Computed values

α-cristobalite SiO2(101) with 4.9 single silanols per nm², O atom (in C4H12NO3Si; bonded to O and C; accepting an H bond from O) of the adsorbed product of the step O-SiH2(NEt2)* + O3 → O-SiH2(NEtCHMe-OOOH)* (earlier: SiH2(NEt2)2 binds at O-H and loses NEt2 as HNEt2), coverage 0.61 per nm² by r²SCAN ΔSCF on r²SCAN+rVV10 geometries (remark: its lab check passed, but had no case like this; the product may have lower forms) → initial-state term of ΔE$_B$(O 1s) relative to the substrate line 1.85 eV
fluorinated (111) surface of cubic bixbyite In$_2$O$_3$, 3.4 F atoms/nm², ligand transfer F* + AlH(CH3)2 → H* + AlF(CH3)2, which hands H to a top In atom (originally bonded to 3 O and 3 F), lateral cell area of 1.78 nm² by ωB97M-V//r²SCAN+rVV10 (remark: not checked against measurements; the reagent may bind far more strongly at the surface's O) → E$_{ads}$ before reaction (negative = bound) -2.42 eV
SiO2 on the polar faces of GaN, Si atom (bonded to 3 O at 1.54 to 1.57 Å; 2.4 Å from the defect's centre; 2.3 Å into the amorphous SiO2 from the interface at the Ga face (0001) of GaN) at an O vacancy (charge +2; 0.7 Å into the amorphous SiO2 from the interface at the Ga face (0001) of GaN) in a stack by r²SCAN ΔSCF on HSE06 geometries (remark: atoms' shifts narrowly missed their lab check; one small model of the interface; a final state kept from drawing electrons into an empty level; the frozen core made Si's shifts 12% too large in test molecules) → silicon 2p binding energy minus its average over the interior of the amorphous SiO$_2$ lacking the defect 1.73 eV
clean nickel (111) surface, ordered monolayer of the carboxylic acid C12H24O2 (R-COOH → RCOO* + ½ H2, R = undecyl), 5.5 molecules per square nanometre, with 2 in the computational cell by rev-vdW-DF2 (remark: this kind of calculation missed its lab check) → monolayer height, measured from the uncoated surface's highest atom to the molecules' highest atom with H omitted 15.6 angstrom
amorphous Ga-Zn-O with Ga:Zn = 1:1, O atom (bonded to 3 Ga and 1 Zn; 3.78 Å from the defect) at interstitial H (charge -1; as a hydroxyl; nearest metals Zn at 2.2 Å, Zn at 2.3 Å, Ga at 2.4 Å, Ga at 2.5 Å and Zn at 2.6 Å) by HSE06 on r²SCAN geometries (remark: such values missed their lab check; a learned potential made the glass; metals trap two of the electrons; includes a lasting rearrangement of the glass; the sign means little, as η is near 1) → C_Q(¹⁷O) 2.81 MHz
ZnTe, germanium dopant on a zinc site, neutral, defect concentration 1 × 10²⁰ cm⁻³ by PBEsol (partly with r²SCAN force constants) + T-matrix and Boltzmann transport (remark: the same calculation in r2SCAN missed its lab check; from a small supercell, whose images affect the defect strongly) → lattice thermal conductivity κ$_L$ at room temperature in the mass-only approximation for defect scattering 21.6 W/(m K), κ$_L$ (300 K, defect IFC perturbation only) 7.18 W/(m K)
GaAs, tungsten in an interstitial position, charge +3, spin 3/2, about Td symmetry, nucleus: Ga with 4 As at 2.44 to 2.47 Å, 6.23 Å from the atom with the most spin, mean of 12 alike by r²SCAN on HSE06 geometries → atomic spin population (Voronoi partitioning) 0.002 electrons
clean Si(001) 2×1, reaction H2S(g) → SH* + H* (dissociative adsorption) at neighbouring atoms of two dimers in one row (bare Si and bare Si), 2.36 nm² slab cell by rev-vdW-DF2//r²SCAN+rVV10 (remark: not checked against measurements) → E$_{ads}$ before reaction (negative = bound) -0.92 eV
H$_2$O adsorbed on the Mo(321) surface precovered with 7.2 × 10^14 Cl atoms/cm², simulation cell of 1.11 nm² in the surface plane by r²SCAN+rVV10//rev-vdW-DF2 (remark: the same calculation in rev-vdW-DF2 missed its lab check on clean surfaces) → E$_{ad}$ (negative = bound) -0.87 eV, ΔE$_{ads}$ relative to the clean surface (positive = weaker adsorption) 0.11 eV
HfSiO$_4$ with an amorphous structure, reaction Si-O + CH3OH → Si-OCH3 + H-O of one molecule with one Si-O bond, before reaction, molecule next to a 1.62 Å scissile bond chosen as representative, where the attacked silicon has 4 O ligands and the leaving oxygen binds 2 Si at 133° to the bond by r²SCAN+rVV10 (remark: a learned potential made the glass) → interatomic distance from the attacked Si center to the leaving-group O 1.63 angstrom, Si–O distance (attacked atom to the molecule's O) 4.82 angstrom, O–H distance (O from the molecule, H the transferred atom) 0.98 angstrom, O···H distance (leaving atom to transferred atom) 5.13 angstrom
reactant complex of the gas-phase reaction MoH2Cp2 + Si(NH2)(OSiH3)3 → MoH2(NH2)Cp + Si(OSiH3)3(cyclo[CHCHCHCHCH]), singlet; second reactant: a molecular model of an amino group on oxide; surface modeled: silicon oxynitride by r²SCAN-D4//ωB97X-D3(BJ) (remark: not checked against measurements) → relative enthalpy ΔH at 298 K (isolated reactants taken as zero) -33.1 kJ mol⁻¹
monoclinic ZrO$_2$, yttrium–tantalum complex (Y$_\text{Zr}$–Ta$_\text{Zr}$), charge +1, spin 1/2, about C1 symmetry, nucleus: Ta with 7 O at 1.91 to 2.23 Å, part of the defect, 3.71 Å from the atom with the most spin by HSE06 → atomic spin population (Voronoi partitioning) -0.001 electrons, integrated s spin density inside the atomic PAW sphere -0.001 electrons, d-orbital spin population in the atom's PAW sphere -0.001 electrons
antiparallel bilayer of WGe2N4 in AbBcBbA CbBaBbC stacking, stacking order: bottom → top, anions: uppercase by r²SCAN+rVV10 (remark: not checked against measurements) → relative stacking energy, referenced to AbBcBbA BaAcAaB 48.85 meV per unit cell
decomposition of Ni(PF$_3$)$_4$* to Ni(PF$_3$)$_3$* + PF$_3$* on CH$_3$CH(CH$_2$)CH$_3$-covered Al/Ni-terminated NiAl(110) at 1.8 CH$_3$CH(CH$_2$)CH$_3$/nm², simulation cell of 1.64 nm² in the surface plane by harmonic transition-state theory on RPBE//rev-vdW-DF2 (remark: only an estimate, as no saddle converged; may be too fast, as any rise to the separated fragments isn't counted) → log10(reaction probability per collision from the gas) at 300 °C, site blocking by the layer ignored -27.2
alpha-Al$_2$O$_3$ (R$\bar{3}$c), nickel in an interstitial position, charge +1, spin 1/2, about Ci symmetry, nucleus: Ni with 6 O at 2.01 to 2.13 Å and 2 Al at 2.18 Å, part of the defect and with the most spin by DD-PBE0 on HSE06 geometries (remark: transition-metal guests' couplings missed their lab check; the orbital term is left out, and may be large) → b(⁶¹Ni) (A∥ = a$_{iso}$ + 2b) 92.9 MHz
clean TiN(100) surface, N atom (in C4H12NSi; bonded to H, C and Si, and to Ti of the surface) of the adsorbed product of the step SiH2(NHtBu)2 → SiH2(NHtBu)* + NHtBu*, adsorbate coverage of 0.86 per nm² by RPBE ΔSCF on r²SCAN+rVV10 geometries (remark: its lab check passed, but had no case like this; the program warned about the relaxation's electronic state; the product may have lower forms; the hole is probably overscreened in this small cell) → N 1s core-level binding energy (CLBE, Fermi-level reference, aligned to one measured peak) 399.72 eV, nitrogen 1s core-electron binding energy shift (ΔCEBE) from the same level in the substrate 2.50 eV